We ran r2SCAN+rVV10 on SnRbBrCl2 [P21/m] and found that its electron m* at 6° relative to the a axis is 0.70 m_0, its effective electron mass in the b direction is 2.6 m_0 and its effective electron mass at 6° to the ab-plane normal is 3.9 m_0.
We ran r2SCAN+rVV10 on PuInNa2Br8 [P2/m] and found that its effective electron mass in the b direction is 23 m_0.
When Tl3BrF2 [P21/m] is calculated with r2SCAN+rVV10, the effective electron mass in the b direction is 0.50 m_0, the effective electron mass at 9° to the ab-plane normal is 0.51 m_0 and the electron m* at 9° relative to the a axis is 2.4 m_0.
When C7H4N4S [P21/c] is calculated with r2SCAN+rVV10, the effective electron mass in the b direction is 3.8 m_0, the effective electron mass at 7° to the ab-plane normal is 4.6 m_0 and the electron m* at 7° relative to the a axis is 29 m_0.
We ran r2SCAN meta-GGA on GaPbKF6 [P312] and found that its electron eff. mass (ab plane) is 1.6 m_0 and its electron effective mass along [001] is 0.77 m_0.
We ran r2SCAN meta-GGA on Ca2Tl3SbO6 [C2/m] and found that its electron m* at 15° relative to the a axis is 0.20 m_0, its effective electron mass at 15° to the ab-plane normal is 0.46 m_0 and its effective electron mass in the b direction is 0.60 m_0.
When Hf2MnBa3O9 [P-3m1] is calculated with r2SCAN+U, the electron eff. mass (ab plane) is 2.6 m_0 and the electron effective mass along [001] is 2.5 m_0.
We ran r2SCAN meta-GGA on ReTl3ClF6 [P4/mbm] and found that its electron eff. mass (ab plane) is 0.66 m_0 and its electron effective mass along [001] is 0.49 m_0.
When PbCl2-type thorium dioxide is calculated with r2SCAN meta-GGA, the effective electron mass in the a direction is 1.4 m_0, the electron effective mass along [001] is 1.9 m_0 and the effective electron mass in the b direction is 2.2 m_0.
We ran r2SCAN+rVV10 on BeMgTe2 [Pmn21] and found that its effective electron mass in the b direction is 0.27 m_0, its effective electron mass in the a direction is 0.36 m_0 and its electron effective mass along [001] is 0.72 m_0.
When RaUP2O8 [C2/c] is calculated with r2SCAN+U, the electron effective mass along [001] is 28 m_0.
We ran r2SCAN+rVV10 on CuN3 [I41/amd] and found that its electron eff. mass (ab plane) is 0.81 m_0 and its electron effective mass along [001] is 0.24 m_0.
We ran r2SCAN meta-GGA on La2SrGeN4 [Cmcm] and found that its effective electron mass in the a direction is 0.23 m_0, its electron effective mass along [001] is 0.68 m_0 and its effective electron mass in the b direction is 1.1 m_0.
When AgMnS2O8 [C2/m] is calculated with r2SCAN+U, the effective mass of conduction electrons along a direction inclined 4° to the reciprocal lattice vector a* is 4.0 m_0, the effective electron mass in the b direction is 8.7 m_0 and the effective electron mass at 4° to the c direction is 22 m_0.
We ran r2SCAN+rVV10 on C2H6N4NaO4P [C2/c] and found that its effective electron mass at 7° to the c direction is 1.1 m_0, its effective mass of conduction electrons along a direction inclined 7° to the reciprocal lattice vector a* is 1.7 m_0 and its effective electron mass in the b direction is 4.6 m_0.
When CrIn2MgF6 [I4/mmm] is calculated with r2SCAN+U, the electron eff. mass (ab plane) is 0.80 m_0 and the electron effective mass along [001] is 0.28 m_0.
When HfCu4S4 [I-42m] is calculated with r2SCAN meta-GGA, the electron eff. mass (ab plane) is 0.39 m_0 and the electron effective mass along [001] is 8.9 m_0.
We ran r2SCAN meta-GGA on Ir2TaYSb2 [Pmn21] and found that its electron effective mass along [001] is 0.55 m_0, its effective electron mass in the a direction is 0.85 m_0 and its effective electron mass in the b direction is 1.2 m_0.
When C15H9NO4S [P-1] is calculated with r2SCAN+rVV10, the electron m* at 12° relative to the a axis is 1.9 m_0 and the effective mass of electrons at an angle of 9° to the crystallographic b axis is 3.1 m_0.
When MgNaP [P4/nmm] is calculated with r2SCAN meta-GGA, the electron eff. mass (ab plane) is 0.28 m_0 and the electron effective mass along [001] is 0.91 m_0.
We ran r2SCAN meta-GGA on HfAg2Na2Se4 [C2/m] and found that its effective electron mass in the b direction is 0.22 m_0, its effective electron mass at 3° to the c direction is 1.1 m_0 and its effective mass of conduction electrons along a direction inclined 3° to the reciprocal lattice vector a* is 9.4 m_0.
We ran r2SCAN+rVV10 on C4H8BrNO2 [P212121] and found that its effective electron mass in the b direction is 2.2 m_0, its effective electron mass in the a direction is 10 m_0 and its electron effective mass along [001] is 15 m_0.
We ran r2SCAN+rVV10 on C26H10F2N4S2 [P-1] and found that its effective mass of conduction electrons along a direction inclined 6° to the reciprocal lattice vector a* is 0.80 m_0, its effective electron mass at 6° to the [01−1] direction is 2.3 m_0 and its effective electron mass at 7° to the [011] direction is 27 m_0.
When BaGa4Se7 [Pc] is calculated with r2SCAN+rVV10, the electron m* at 3° relative to the a axis is 0.15 m_0, the effective electron mass in the b direction is 0.28 m_0 and the effective electron mass at 3° to the ab-plane normal is 0.37 m_0.